1. Cu2Pt [P-3m1]: MACE-MPA-0 (machine-learned potential) formation energy -0.1 eV/atom
2. ordered In0.25Ga0.75Se0.75S0.25 [P3m1]: HSE06@PBE theoretical band gap 1.4 eV